First-principles data

Formula, Symmetry, System, Theory, Remark, Result
MgZrNb2O8, P2, "V substituting for Zr, 1 in 4", r2SCAN meta-GGA, -, substitution energy E_sub 3.70 eV
(110)-oriented monoclinic CaY₃Bi₄ surface, "P2/c, No. 13", 11.2 Å film, optB88-vdW, -, calculated bandgap energy 0.00 eV
(001)-oriented monoclinic ordered Mg₀.₅Hg₀.₅O surface, "C2/c, No. 15", 10.7 Å film, DFT-LDA, doubtful: it includes the strain energy of another functional's geometry, E_surf 0.52 J m⁻²
tetragonal ScAg₂Sb, "P4/mmm, No. 123", "Hf dopant on a Sc site, 1 in 8", r2SCAN meta-GGA, -, N(E) within ~0.4 eV of EF 0.292 states/eV per atom
zinc-blende MgSe, "F-43m, No. 216", "Cd dopant on a Mg site, 1 in 27", r2SCAN+rVV10, -, substitution energy E_sub 1.47 eV
orthorhombic V₂Ga₃Si, "Fdd2, No. 43", -, r2SCAN meta-GGA, doubtful: the reference from which the result counts may be unsound, formation energy referenced to the Fddd phases of VGa₂ and VSi₂ -10.41 meV atom⁻¹
rhombohedral Sc₃Pt₄In, "R-3m, No. 166", -, HSE06 hybrid DFT, doubtful: it includes the strain energy of another functional's geometry, enthalpy of formation -1.26 eV/atom
monoclinic YNbO₄, "P2/c, No. 13", "neutral Nb interstitial, 24-atom cell", WC, -, total spin moment per cell 0.985 Bohr magnetons; max. atomic spin moment ms 0.373 Bohr magnetons